DFT results

Compound; Space group; Functional; Second-order elastic constant C46 [GPa]
Co3 Ni1; P21/m, #11; r2SCAN; 0.3